Calculated properties

Calculations on a neutral Ba vacancy in Ba6ZrS8 (space group Fm-3m) (30-atom cell) with r2SCAN+D3(BJ)-ATM yield a net spin moment of the cell of 2 μB and a largest spin moment on one atom of 0.308 μB.
Calculations on Ca2IrAuIn4 (space group Pm, monoclinic) with DFT (PBEsol) yield a volume of 22 Å³/atom.
With DFT (PBEsol), we obtain for substitutional Al on the Co site in La3CoBi (space group R-3m, rhombohedral) (site fraction 1/7) a density of states within about 0.4 eV of the Fermi level of 0.948 states/eV per atom.
With HSE06+D3(BJ), we obtain for a neutral S vacancy (site 5 of 6) in TiMo3S6Te2 (space group P1) (24-atom cell, from the pure elements) (remark: doubtful: it includes the strain energy of another functional's geometry) a formation energy of 4.2 eV.
With DFT (LDA), we obtain for Sc3InS (space group Pm-3m, cubic) a density of states within about 0.4 eV of the Fermi level of 0.628 states/eV per atom.
With hybrid DFT (HSE06), we obtain for an IrNi2(001) slab (space group I4/mmm, tetragonal) (10.3 Å slab) (remark: doubtful: it includes the strain energy of another functional's geometry) a surface energy of 2.2 J/m2.
With hybrid DFT (HSE06), we obtain for the (100) surface of PrSF (space group P4/nmm) (3.9 Å film) a largest spin moment on one atom of 1.926 μB.
With DFT (PBEsol), we obtain for a Mn2TiS4(010) slab (space group Cm, monoclinic) (6.4 Å slab) a net magnetic moment of 0.8 μB/atom.
Calculations on a neutral Fe vacancy in TiFeCoGa (space group F-43m) (32-atom cell, from the pure elements) with PET-OMat-S (machine-learned potential) yield a formation energy of 0.8 eV.
With DFT (r2SCAN), we obtain for a BaPdS2(110) slab (space group Cmcm, orthorhombic) (5.7 Å slab) an ionization energy of 3.4 eV.
Calculations on La2Ni2Ga (space group Cmmm) with rev-vdW-DF2 yield a density of states within about 0.4 eV of the Fermi level of 0.774 states/eV per atom.
Calculations on Ta2Mo2SSe6I (space group Pm) (close pair) with r2SCAN+D3(BJ) (remark: doubtful: the average over energy may be far from the value at the Fermi level itself, and can even change the other way) yield a density of states within about 0.4 eV of the Fermi level of 0.350 states/eV per atom.
With DFT (r2SCAN), we obtain for a neutral C interstitial defect in SrMg2In9 (space group P4/mmm, tetragonal) (24-site supercell, all Δμ = 0 relative to the elemental phases) a formation energy of 2.1 eV.
Calculations on Re substituting for In (site 2 of 2) in In3Te4 (space group R-3m) (1 in 12) with rVV10 (remark: doubtful: the cell isn't fully relaxed) yield a density of states within about 0.4 eV of the Fermi level of 0.426 states/eV per atom.
With DFT (r2SCAN), we obtain for Y2HfO5 (space group C2/c, monoclinic) a lattice constant a of 11.78 Å, a lattice constant b of 5.483 Å and a lattice constant c of 7.630 Å.
Calculations on Ti substituting for Zr (next to 4 Mg and 8 Zr) in MgZr4Zn (space group P4/mmm) (1 in 16) with DFT (PBEsol) yield a substitution energy of 0.3 eV.